Simulation summary

| Compound | Method | Remark | Result |
|---|---|---|---|
| Fd-3m La2Hf2O7(110) on P31c Si3N4(10-10) | r²SCAN+rVV10 | - | work of separation 1.86 J/m²; shortest distance across 1.59 Å; interface dipole -1.39 eV |
| F4̄3m GaAs (100) covered by Pm3̄m SrTiO₃ (100), lattice match 2 | r²SCAN+rVV10 | - | work of separation 1.32 J/m²; shortest distance across 1.87 Å; interface dipole -0.426 eV |
| Pm3̄m BaSnO₃ (100) covered by P4̄3m Cu₃TaSe₄ (100) | r²SCAN+rVV10 | - | work of separation 0.798 J/m²; shortest distance across 2.00 Å; interface dipole 0.436 eV |
| Cmc2₁ SrBi₂Ta₂O₉ (110) covered by P6₃/mmc Hf (0001) | r²SCAN+rVV10 | this method failed a lab check: work of separation | work of separation 3.94 J/m² |
| C2/m MnPS₃ (001) covered by P6₃/mmc Mo₂GaC (0001) | r²SCAN+rVV10 | this method failed a lab check: work of separation | work of separation 2.44 J/m² |
| Fm3̄m Cu (111) covered by P2₁/m ZrTe₃ (101̄), lattice match 3 | r²SCAN+rVV10 | - | work of separation 1.71 J/m²; shortest distance across 2.50 Å; contact potential -0.290 eV |
| P4̄m2 AlInP₂ (100) [zincblende (110)] covered by Pnma CaZrO₃ (001) | r²SCAN+rVV10 | - | work of separation 1.94 J/m²; shortest distance across 1.77 Å; interface dipole -1.86 eV |
| Im3̄m Ta (110) covered by Pnma PtSi (100) | r²SCAN+rVV10 | - | work of separation 4.15 J/m²; shortest distance across 2.40 Å; contact potential 0.128 eV |
| Fm-3m SrS(100) on Cmce LaOS(201) | r²SCAN+rVV10 | - | work of separation 0.685 J/m²; shortest distance across 2.41 Å; interface dipole -0.352 eV |
| Fm3̄m NdN (100) covered by P4/nmm WO₃ (001) | r²SCAN+rVV10 | - | work of separation 0.802 J/m²; shortest distance across 2.58 Å; interface dipole 2.78 eV |
| P42/ncm AuI(001) on F-43m AlP(110) | r²SCAN+rVV10 | - | work of separation 0.201 J/m²; shortest distance across 3.46 Å; interface dipole -0.113 eV |
| F4̄3m GaAs (110) covered by F4̄3m TiNiSn (110) | r²SCAN+rVV10 | - | work of separation 2.65 J/m²; shortest distance across 2.32 Å; interface dipole 0.290 eV |